* an amorphous solid of 67.5% SiO2, 32.5% Na2O by moles: r2SCAN+rVV10 (remark: a learned potential made the glass) harmonic lattice specific heat C_V at 500 K 1.03 J g⁻¹ K⁻¹, harmonic lattice specific heat C_V at 600 K 1.08 J g⁻¹ K⁻¹